crystal  symmetry  system  theory  surface energy [J/m²]
PtNi2CuAl6 intermetallic  P3m1  (11-20) facet, 6.1 Å film  DFT (r2SCAN)  1.61